At the r2SCAN+rVV10 level, In4Al4Se3S5 [Pm, monoclinic] shows an enthalpy of formation of -0.84 eV atom⁻¹.
According to MACE-MPA-0 (machine-learned potential), TiFeP [P-62m, hexagonal] has an enthalpy of formation of -1.05 eV atom⁻¹.
At the r2SCAN+D3(BJ) level, CaMgPt2Al [I-4m2, tetragonal] (remark: doubtful: it includes the strain energy of another functional's geometry) shows an enthalpy of formation of -0.96 eV atom⁻¹.
At the r2SCAN+D3(BJ) level, MgScCu2 [Fm-3m, cubic] shows an enthalpy of formation of -0.21 eV atom⁻¹.
At the HSE06 level, a two-dimensional crystal of SrInBF6 [P1, triclinic] (1 layer) (remark: doubtful: it includes the strain energy of another functional's geometry) shows an enthalpy of formation of -3.05 eV atom⁻¹.
At the r2SCAN level, Ni3Pt [P63/mmc] shows an enthalpy of formation of -0.06 eV atom⁻¹.
At the HSE06+D3(BJ) level, HfNbS2Te2 [P2/m, monoclinic] (remark: doubtful: it includes the strain energy of another functional's geometry) shows an enthalpy of formation of -1.10 eV atom⁻¹.
At the r2SCAN level, Cs4Au4I7Br5 [Cmm2] shows an enthalpy of formation of -1.06 eV atom⁻¹.
At the SOGGA level, discandium carbide [P-3m1, trigonal] (remark: doubtful: it includes the strain energy of another functional's geometry) shows an enthalpy of formation of -0.42 eV atom⁻¹.
At the OFR2 level, Cu6Ru6Nb3Ir [P3m1] (remark: doubtful: it includes the strain energy of another functional's geometry) shows an enthalpy of formation of -0.03 eV atom⁻¹.
According to r2SCAN, Zn2Si2PSb3 [C2, monoclinic] (remark: doubtful: it includes the strain energy of another functional's geometry) has an enthalpy of formation of -0.09 eV atom⁻¹.
According to PET-MAD-S 1.6 (machine-learned potential), InSb2Te3Se [Pm] (remark: doubtful: it includes the strain energy of another functional's geometry) has an enthalpy of formation of -0.24 eV atom⁻¹.